compound  symmetry  system  functional  D(E) averaged from about 0.4 eV below to about 0.4 eV above EF [states/eV per atom]
Hf3Co2Si3  Cmcm  Ti substituting for Hf (15-fold site), 16.7% Ti  r2SCAN  0.687